First-principles data

We ran transition-state theory on r2SCAN+rVV10 on the reaction Si-H* + PCl3 → Si-Cl* + PHCl2 on Si(100)-(2×1):H with one H per dimer atom (1.18 nm² cell, gas at 10 Pa) (remark: this method missed its lab check on sticking probabilities) and found that its Arrhenius E$_a$ of the reaction from the adsorbed state at 250 °C is 1.22 eV, its log₁₀ of the Arrhenius prefactor for the surface reaction starting from the adsorbed state, in s⁻¹, at 250 °C is 12.4, its log10 of the first-order rate constant for reaction of the adsorbed species, in s⁻¹, at 250 °C is 0.6, its lg(k$_{rev}$/s⁻¹), T = 250 °C is -4.7 and its log10 of the reactive uptake coefficient at 250 °C is -13.2. When Co at a substitutional site (Co$_\text{W}$) in W (Pm$\bar{3}$n) (the lowest of the inequivalent sites) is calculated with PBEsol on r2SCAN geometries (remark: not checked against measurements), the impurity formation energy of Co with μ_Co = E$_{bulk}$(Co) is 0.45 eV. We ran r2SCAN+rVV10 on initially bare Al(111), after adsorbing 10.9 Cl per nm² (0.83 nm² cell) (remark: a rebuilt layer, which a real surface needn't reach) and found that its mean Bader charge before the modification, lifted surface Al bonded to 4 Cl of the added atoms is 0.01 e and its Bader charge after modification (mean), lifted surface Al bonded to 4 added Cl is 2.47 e. When splitting of C$_2$H$_5$* into CH$_3$* + CH$_2$* on the mixed aluminum/rhodium-terminated RhAl(110) surface is calculated with rev-vdW-DF2 (remark: not checked against measurements), the Δ$_r$E for separately adsorbed species is 0.54 eV. We ran ωB97X-D3(BJ) on vapor-phase Si$_2$H$_6$ addition to MoO$_2$Cl$_2$ producing MoO(SiH$_3$O)(SiH$_3$)Cl$_2$ and found that its entropy of reaction at 298 K and 1 bar is -151.4 J/(mol K) and its ZPE contribution to the enthalpy of reaction is 9.0 kJ/mol. When the reaction O-H* + SiMe2(nOct)(NMe2) → O-SiMe2(nOct)* + HNMe2 (SiMe2(nOct)(NMe2) = (dimethylamino)dimethyl(octyl)silane) on a-SiO$_2$ (4.1 OH/nm²) (2.90 nm² cell, gas at 10 Pa) is calculated with transition-state theory on r2SCAN+rVV10 (remark: this method missed its lab check on sticking probabilities; a lower path may exist; crowded by its periodic images; no saddle was found; one patch of a glass that a learned potential made; the slab has a lower form), the log10 of the net turnover frequency in s⁻¹ at 150 °C, neglecting competing reactions is 1.9, the log10 of the net turnover frequency in s⁻¹ at 250 °C, neglecting competing reactions is 0.9, the log10 of the net turnover frequency in s⁻¹ at 350 °C, neglecting competing reactions is 0.2 and the log10 of the net turnover frequency in s⁻¹ at 450 °C, neglecting competing reactions is -0.3. When a C atom (in C4H12N2Si; bonded to 3 H and N; C-N 1.46 Å; one of 2 alike) of reacted SiH2(NMe2)2 (split into C4H12N2Si (on O and Ru) and 2 × H (on Ru)) on Ru(0001)-(2×2) with 0.25 ML of O in hcp sites (coverage 0.99 per nm²) is calculated with r2SCAN ΔSCF on r2SCAN+rVV10 geometries (remark: not checked against measurements; other products may be lower; the hole is probably overscreened in this small cell), the core-level C 1s binding-energy shift (relative to C bonded to 3 H and N in gaseous SiH2(NMe2)2, after adding the adsorbate-free surface's work function) is -0.67 eV and the final-state (screening) part of the C 1s shift (relative to C bonded to 3 H and N in gaseous SiH2(NMe2)2, after adding the adsorbate-free surface's work function) is -1.45 eV. We ran rev-vdW-DF2 on Al(CH$_3$)Cl on the Al/Sc-terminated (111) surface of Al$_3$Sc and found that its Bader net charge Q$_{ads}$ is -0.35 e, its ΔΦ (after minus before adsorption) at one adsorbate per 1.16 nm² is 0.03 eV and its maximum harmonic vibrational wavenumber of the adsorbate is 3025 cm⁻¹.